Simulation summary

We ran r²SCAN+rVV10 on monoclinic Bi3SbS6 in P2_1/m and found that its modulus of elasticity in shear is 11.6 GPa, its modulus of elasticity is 31.3 GPa, its Poisson's ratio is 0.35, its crystallographic density Dx is 6.02 g/cm3, its inverse volume compressibility is 32.3 GPa and its universal elastic anisotropy index is 9.3. We ran r²SCAN with spin–orbit coupling on Rb2Ba2US6 in C2/m and found that its r2SCAN band gap with spin-orbit coupling is 1.08 eV.